Calculated properties

monoclinic SnAg2K2Se4 (space group P2/c), (100) surface by r2SCAN+rVV10 => surface energy per unit area 0.3 J m⁻²